According to DFT-PBEsol, the band of the wag of OH2 bonded to La (mixed with the rock of OH2 bonded to La; one mode per cell) at the reacting site before the step La-O-H* + HfCl4 → La-O-HfCl3* + HCl (earlier: LaCp3 binds at O-H and loses Cp as CpH, then H2O replaces the grafted group's Cp with OH, releasing CpH (twice)) on (101) surface of α-cristobalite SiO2 with 4.9 Q³ silanols/nm² (simulation cell of 1.6 nm²) (remark: such values missed their lab check in r2SCAN+rVV10; other bonds also changed, which the equation doesn't show; less sure, as it couples to atoms that were held) has a vibrational frequency in the harmonic approximation of 636 cm⁻¹.